DFT results

Calculations on an As vacancy near the interface of pseudomorphic In₀.₅Ga₀.₅As on InP(001) (3.7 Å deep in In₀.₅Ga₀.₅As from interface 1, site coordinated by 2 Ga and 2 In) with HSE (remark: one site in one model; one charge is only metastable; not converged with the cell's size; this method missed its lab check; includes rebonding) yield an E_T,vert(0→-1) − E_V(In₀.₅Ga₀.₅As) of 1.08 eV, an energy gained by relaxing the defect in charge state -1 from the geometry of charge state 0 of 0.41 eV, an E_T,vert(-1→0) − E_V(In₀.₅Ga₀.₅As) of 0.40 eV, an energy gained by relaxing the defect in charge state 0 from the geometry of charge state -1 of 0.28 eV and a configuration coordinate displacement ΔQ for the 0/-1 transition of 8.0 amu^½ Å.
With HSE, we obtain for an In vacancy near the Al₂O₃/As-terminated In₀.₅Ga₀.₅As(001) interface (interface 2 (lower, As-terminated In₀.₅Ga₀.₅As (001) vs Al₂O₃), 8.4 Å into In₀.₅Ga₀.₅As, site with 4 As bonds) (remark: one site in one model; one charge is only metastable; this method missed its lab check) an E_T,vert(-2→-3) − E_V(In₀.₅Ga₀.₅As) of 0.80 eV, an energy gained by relaxing the defect in charge state -3 from the geometry of charge state -2 of 0.21 eV, an E_T,vert(-3→-2) − E_V(In₀.₅Ga₀.₅As) of 0.44 eV, an energy gained by relaxing the defect in charge state -2 from the geometry of charge state -3 of 0.16 eV and a configuration coordinate displacement ΔQ for the -2/-3 transition of 4.4 amu^½ Å.